An unsupported (100) film with a thickness of 0.63 nm, made of cubic Mo (space group Im-3m, no. 229) (slab of 4 atomic layers, ordered N adlayer (10.1 atoms/nm²) on the top surface, 300 K, transport along [001]) was studied in PBEsol on rescaled r²SCAN geometries (remark: not checked against measurements; functionals differ widely on its moments), where its Sharvin conductance per unit width equals 11.2 G₀/nm, its ballistic conductance normalised to cross-sectional area equals 1.38 ×10¹⁵ S/m², its bulk-normalized ballistic conductance per area equals 1.05, its σ/σ_bulk in the constant relaxation time approximation with τ = τ_bulk equals 0.524, its ratio of majority-spin to total ballistic conductance equals 54 % and its G_bal/G_bal,clean along the same crystal direction equals 0.996.

Within PBEsol on rescaled r²SCAN geometries, an unsupported (0001) film with a thickness of 0.8 nm, made of hexagonal MoP (space group P-6m2, no. 187) (5 atomic layers thick, Mo-terminated top and bottom, top side covered with 5.5 ordered F adatoms per nm², current in the [1-100] direction at 300 K) (remark: not checked against measurements) is found to have a Sharvin conductance per unit width of 7.46 G₀/nm, a ballistic conductance normalised to cross-sectional area of 0.732 ×10¹⁵ S/m², a bulk-normalized ballistic conductance per area of 1.18 and a σ/σ_bulk in the constant relaxation time approximation with τ = τ_bulk of 0.513.

An unsupported (001) film with a thickness of 1.07 nm, made of orthorhombic TiSi2 (space group Fddd, no. 70) (lattice parameters ordered a < b < c, thickness 5 atomic layers, top face covered with an ordered layer of adsorbed hydrogen at 5.1 atoms/nm², [1-10] transport at 300 K) was studied in RPBE on rescaled r²SCAN geometries (remark: not checked against measurements), where its ballistic conductance per width G/W at -0.2 eV relative to the Fermi level equals 5.74 G₀/nm, its ballistic conductance per width G/W at -0.1 eV relative to the Fermi level equals 5.04 G₀/nm, its ballistic conductance per width G/W at +0.1 eV relative to the Fermi level equals 5.22 G₀/nm and its ballistic conductance per width G/W at +0.2 eV relative to the Fermi level equals 6.53 G₀/nm.

Within r²SCAN, an unsupported (111) film with a thickness of 1.86 nm, made of cubic Cu (space group Fm-3m, no. 225) (slab of 9 atomic layers, ordered F adlayer (9 atoms/nm²) on the top surface, 300 K, transport along [1-21]) (remark: not checked against measurements) is found to have a Sharvin conductance per unit width of 23.6 G₀/nm, a ballistic conductance normalised to cross-sectional area of 0.986 ×10¹⁵ S/m², a bulk-normalized ballistic conductance per area of 0.874, a σ/σ_bulk in the constant relaxation time approximation with τ = τ_bulk of 0.738 and a G_bal/G_bal,clean along the same crystal direction of 0.895.